compound  space group  method  result
monoclinic Rh₃Ir₄Pt₂ intermetallic  C2/m  r2SCAN  number of 4d electrons per rhodium atom in filled states 8.2; rhodium 4d band centre (filled states only, Fermi level at zero) -3.24 eV; number of 5d electrons per iridium atom in filled states 7.8; iridium 5d band centre (filled states only, Fermi level at zero) -3.85 eV; number of 5d electrons per platinum atom in filled states 8.8; platinum 5d band centre (filled states only, Fermi level at zero) -4.05 eV
monoclinic C₁₄H₁₀N₄O₆  P2₁/c  r2SCAN  E_g (r2SCAN, no SOC) 1.92 eV
Ti4ZnGaC2  P-6m2  r2SCAN  interband ε_2 averaged over 800–2500 nm 28
Mg2Pd  Fd-3m  r2SCAN  principal component of the electric field gradient at the palladium site -5.72 ×10²¹ V/m²; palladium electric field gradient (EFG) asymmetry parameter 0.00; Pd NQCC (absolute value) 91.3 MHz; max. NQR freq. (Pd) 27.4 MHz
tetragonal MgAg₉Zn₂ intermetallic  P4/mmm  r2SCAN  E_f -0.1 eV/atom
ilmenite-type CuVO₃  R-3  HSE06  theoretical minimum vertical gap between the valence and conduction bands 1.49 eV; theoretical E_g^SOC 1.44 eV
triclinic CoSnF₆·6H₂O  P-1  r2SCAN+U+rVV10  number of 3d electrons per cobalt atom in filled states 7.2; occupied Co 3d band centre relative to the VBM -1.96 eV; number of 5s electrons per tin atom in filled states 0.5; occupied Sn 5s band centre relative to the VBM -8.31 eV; number of 5p electrons per tin atom in filled states 0.7; occupied Sn 5p band centre relative to the VBM -5.81 eV
ZrNbGe  P4/nmm  r2SCAN  Zr 4d contribution to N(E_F) in states per eV per Zr atom 0.57; Nb 4d contribution to N(E_F) in states per eV per Nb atom 0.55; Ge 4s contribution to N(E_F) in states per eV per Ge atom 0.005; Ge 4p contribution to N(E_F) in states per eV per Ge atom 0.071
rhombohedral Ca₃Au₄Bi intermetallic  R-3m  r2SCAN  principal component of the electric field gradient at the bismuth site 24.1 ×10²¹ V/m²; bismuth electric field gradient (EFG) asymmetry parameter 0.00; Bi NQCC (absolute value) 246 MHz; max. NQR freq. (Bi) 41.0 MHz
TlHoCoCl6  P312  r2SCAN+U+rVV10 shifted to the HSE06 gap  refractive index in the long-wavelength limit 1.80; optical permittivity ε_opt 3.24; 589 nm refractive index 1.84; Δn(λ → ∞) 0.004; optical birefringence at 589 nm 0.005; Abbe number 31
triclinic V₆O₅F₁₉  P1  r2SCAN+U+rVV10  mean atomic volume 12 Å^3/atom
orthorhombic La₇Ir₂Sn₂ intermetallic  Imm2  r2SCAN  number of 5s electrons per tin atom in filled states 1.3; tin 5s band centre (filled states only, Fermi level at zero) -7.02 eV; number of 5p electrons per tin atom in filled states 3.0; tin 5p band centre (filled states only, Fermi level at zero) -1.62 eV